Simulation summary

amorphous SiO2 with 1.4 free OH per nm², one impact of a neutral 25 eV Ne atom, incident along the normal, on a line that passes 0.34 Å from O 0.6 Å below the top and 1.46 Å from Si 1.2 Å below the top, slab at 0 K, depths below the host's highest atom, negative above it | r2SCAN molecular dynamics (remark: the total energy wasn't well conserved; one trajectory, not a mean; a learned potential made the glass) | gain in potential energy (at 41.5 fs) 14.77 eV | gain in potential energy (at 53.5 fs) 16.78 eV | gain in potential energy (at 101.5 fs) 15.55 eV | gain in potential energy (at 152.5 fs) 14.80 eV | gain in potential energy (at 246.5 fs) 11.03 eV | gain in potential energy (at 324.9 fs) 8.76 eV
Cu(111) with 9.1 nm⁻² of Cl added to the clean surface, one impact of a neutral 15 eV Ar atom, incidence ⊥ surface, Cl 0.84 Å off the incident axis at height 1.6 Å, Cu 0.17 Å off it at depth 0.4 Å, slab T = 0 K, depth from the top host atom (+ below, − above) | r2SCAN molecular dynamics (remark: the total energy wasn't well conserved; one trajectory, not a mean) | gain in potential energy (at 297.5 fs) 5.46 eV | gain in potential energy (at 538.6 fs) 2.87 eV
MgO(100) surface without adsorbates, one impact of a neutral 25 eV H atom, incident along the normal, aimed at a point 0.1 Å from the highest Mg atom, on a line that passes 0.10 Å from Mg at the top and 0.09 Å from O 2.1 Å below the top, slab at 0 K, depths below the host's highest atom, negative above it | r2SCAN molecular dynamics (remark: the pseudopotentials make the closest collision's repulsion too high; one trajectory, not a mean) | gain in potential energy (at 5.6 fs) 4.40 eV | gain in potential energy (at 6.6 fs) 0.11 eV | gain in potential energy (at 7.6 fs) 0.02 eV | gain in potential energy (at 8.5 fs) 0.22 eV | gain in potential energy (at 9.5 fs) 0.43 eV | gain in potential energy (at 51 fs) 1.72 eV
initially bare Al(111), then modified (added F: 10.9 per nm²), recoil ejection of AlF from the surface, kick along the outward normal to the group AlF as a whole with ligands that it shared with its neighbours, which has 6 Al-Al and 1 F-Al bonds to the surface and whose Al lies 4.28 Å below the highest atom, 0.83 nm² cell at 0 K, one trajectory after a recoil of 4.375 eV | r2SCAN molecular dynamics | gain in potential energy (at 13.76 fs) 0.69 eV | gain in potential energy (at 28.19 fs) 1.50 eV | gain in potential energy (at 44.61 fs) 2.12 eV | gain in potential energy (at 70.34 fs) 2.80 eV | gain in potential energy (at 119.37 fs) 3.15 eV | gain in potential energy (at 168.41 fs) 3.00 eV
β-Si$_3$N$_4$(0001) with 6.0 NH$_2$ and 6.0 NH per nm², after adding 2.7 HCl per nm², one impact of a neutral 50 eV Ar atom, incident along the normal, on a line that passes 1.67 Å from Cl 1.9 Å above the top and 1.51 Å from H 0.5 Å above the top, slab at 0 K, depths below the host's highest atom, negative above it | r2SCAN molecular dynamics (remark: one trajectory, not a mean) | gain in potential energy (at 26.7 fs) 2.06 eV | gain in potential energy (at 31.2 fs) 2.14 eV | gain in potential energy (at 42.1 fs) 12.55 eV | gain in potential energy (at 62.7 fs) 27.51 eV | gain in potential energy (at 146.9 fs) 29.18 eV | gain in potential energy (at 268.5 fs) 21.96 eV
initially bare monoclinic HfO2(-111), then modified (O replaced by S: 5.3 per nm²), recoil ejection of HfS3 from the surface, kick along the outward normal to the group HfS3 as a whole with ligands that it shared with its neighbours, which has 3 Hf-O and 5 S-Hf bonds to the surface and whose Hf lies 1.44 Å below the highest atom, 1.31 nm² cell at 0 K, one trajectory after a recoil of 17.5 eV | r2SCAN molecular dynamics | gain in potential energy (at 15.54 fs) 2.54 eV | gain in potential energy (at 34.06 fs) 5.48 eV | gain in potential energy (at 53.74 fs) 6.81 eV | gain in potential energy (at 77.72 fs) 8.08 eV | gain in potential energy (at 107.72 fs) 9.45 eV | gain in potential energy (at 137.72 fs) 10.87 eV
(100) surface of silicon, initially bare with p(2×2) buckled dimers, after addition of 13.5 fluorine atoms per square nanometer, one impact of a neutral 25 eV Kr atom, incidence ⊥ surface, F 0.72 Å off the incident axis at height 1.0 Å, Si 1.81 Å off it at depth 0.2 Å, slab T = 0 K, depth from the top host atom (+ below, − above) | r2SCAN molecular dynamics (remark: the total energy wasn't well conserved; one trajectory, not a mean) | gain in potential energy (at 55.9 fs) 7.82 eV | gain in potential energy (at 76.8 fs) 10.51 eV | gain in potential energy (at 235.9 fs) 14.39 eV | gain in potential energy (at 337 fs) 10.88 eV | gain in potential energy (at 421 fs) 9.69 eV | gain in potential energy (at 541 fs) 9.33 eV
bare Mo(110), one impact of a neutral 25 eV Ne atom, incident along the normal, on a line that passes 0.87 Å from Mo at the top and 0.84 Å from Mo 2.1 Å below the top, slab at 0 K, depths below the host's highest atom, negative above it | r2SCAN molecular dynamics (remark: one trajectory, not a mean) | gain in potential energy (at 280.5 fs) 4.86 eV